According to HSE12s, YMnRuC2 (I-4m2) (remark: doubtful: it relaxed to a cell whose proportions differ from the given one's by over 8%) has an electronic density of states near the Fermi level (within about 0.4 eV) of 0.249 states/eV per atom, a spin polarization around the Fermi energy of 18.47 % and a maximum local spin moment of 3.486 Bohr magnetons. According to DFT-r2SCAN, a neutral La interstitial in LaRuIrP2 (P4/nmm, No. 129) (30-atom simulation cell) has an electronic density of states near the Fermi level (within about 0.4 eV) of 0.353 states/eV per atom. According to DFT (LDA), a Pd atom occupying a Ni lattice site in Sc5Ni2Sn (Fmmm, No. 69) (site fraction 1/8) has an electronic density of states near the Fermi level (within about 0.4 eV) of 1.196 states/eV per atom. At the optB86b-vdW level, the neutral Ag vacancy (site 2 of 3) in Ag5Al (P4/mmm, No. 123) (24-atom simulation cell) shows an electronic density of states near the Fermi level (within about 0.4 eV) of 0.304 states/eV per atom. At the DFT-HSE06 level, the neutral Cu vacancy in Rh3Cu (I4/mmm, No. 139) (32-atom simulation cell) shows an electronic density of states near the Fermi level (within about 0.4 eV) of 0.790 states/eV per atom. According to mTASK, the neutral Rh vacancy (12-fold site) in Y3Rh9Sn3Si2 (P-62m, No. 189) (34-atom simulation cell) has an electronic density of states near the Fermi level (within about 0.4 eV) of 0.275 states/eV per atom. According to DFT-r2SCAN, a Si atom occupying a Sb lattice site (site 2 of 2) in La4Sb3Bi (I4/mmm, No. 139) (site fraction 1/12) has an electronic density of states near the Fermi level (within about 0.4 eV) of 0.320 states/eV per atom. According to HISS, Y6Si2PTe3 (C2/m, No. 12) has an electronic density of states near the Fermi level (within about 0.4 eV) of 0.192 states/eV per atom. According to DFT-HSE06, a Hf atom occupying a Zr lattice site in Zr2TiSn (P4/mmm, No. 123) (site fraction 1/16) has an electronic density of states near the Fermi level (within about 0.4 eV) of 0.890 states/eV per atom. According to r²SCAN+SOC, a neutral Ti vacancy in TiSi3TaC5 (P3m1) (40-atom cell) has an electronic density of states near the Fermi level (within about 0.4 eV) of 0.197 states/eV per atom. At the DFT-r2SCAN level, Ti2MoGe6 (C222) shows an electronic density of states near the Fermi level (within about 0.4 eV) of 0.341 states/eV per atom. At the DFT-HSE06 level, a neutral Mo vacancy (site 2 of 2) in WMo2SnS8 (P3m1) (36-atom cell) shows an electronic density of states near the Fermi level (within about 0.4 eV) of 0.045 states/eV per atom. At the DFT-r2SCAN level, a Sb atom occupying a Si lattice site in La3CuAl3Si2 (P31m, No. 157) (site fraction 1/6) shows an electronic density of states near the Fermi level (within about 0.4 eV) of 0.412 states/eV per atom. At the HSE03 level, a H atom occupying a N lattice site (site 6 of 6) in HfZr4NbN6 (P3m1, No. 156) (site fraction 1/18) shows an electronic density of states near the Fermi level (within about 0.4 eV) of 0.266 states/eV per atom. According to DFT (LDA), Ti2In5 (P4/mbm, No. 127) has an electronic density of states near the Fermi level (within about 0.4 eV) of 0.691 states/eV per atom. At the DFT-r2SCAN level, EuMg2Ge2 (Fmmm, No. 69) shows an electronic density of states near the Fermi level (within about 0.4 eV) of 0.870 states/eV per atom, a spin polarization around the Fermi energy of 74.69 % and a maximum local spin moment of 6.529 Bohr magnetons. According to DFT-r2SCAN, Sr substituting for Np in NpSi3 (P4/mmm) (1 in 8) has an electronic density of states near the Fermi level (within about 0.4 eV) of 0.633 states/eV per atom, a spin polarization around the Fermi energy of 11.39 % and a maximum local spin moment of 2.994 Bohr magnetons. According to DFT-HSE06, the neutral Zr vacancy (site 4 of 4) in Hf2Zr4TiN7 (Cm, No. 8) (42-atom simulation cell) has an electronic density of states near the Fermi level (within about 0.4 eV) of 0.266 states/eV per atom. According to mBEEF, a neutral interstitial O atom in EuFe4Al8 (I4/mmm, No. 139) (26-atom simulation cell) has an electronic density of states near the Fermi level (within about 0.4 eV) of 0.708 states/eV per atom, a spin polarization around the Fermi energy of 12.18 %, a M_tot per cell of 26.66 Bohr magnetons and a maximum local spin moment of 6.553 Bohr magnetons. At the DFT-PBEsol level, a Mn atom occupying a Co lattice site in TiTaRuCo (Pmmm, No. 47) (site fraction 1/8) shows an electronic density of states near the Fermi level (within about 0.4 eV) of 0.799 states/eV per atom, a spin polarization around the Fermi energy of 13.78 %, a M_tot per cell of 10.39 Bohr magnetons and a maximum local spin moment of 1.274 Bohr magnetons. According to DFT-r2SCAN, Hf4TiV2N7 (R3m, No. 160) (remark: not the ground state; doubtful) has an electronic density of states near the Fermi level (within about 0.4 eV) of 0.470 states/eV per atom. According to DFT-r2SCAN, Zr7TaAu2C4As2 (Cm, No. 8) (two solute atoms near each other) has an electronic density of states near the Fermi level (within about 0.4 eV) of 0.481 states/eV per atom. At the DFT-HSE06 level, TaNb (Fd-3m) shows an electronic density of states near the Fermi level (within about 0.4 eV) of 1.151 states/eV per atom. According to DFT-r2SCAN, a Cl atom occupying a S lattice site in a sheet of Cu2VS4 (site fraction 1/16) has an electronic density of states near the Fermi level (within about 0.4 eV) of 0.502 states/eV per atom, a spin polarization around the Fermi energy of -26.04 %, a M_tot per cell of 2.741 Bohr magnetons and a maximum local spin moment of 0.186 Bohr magnetons.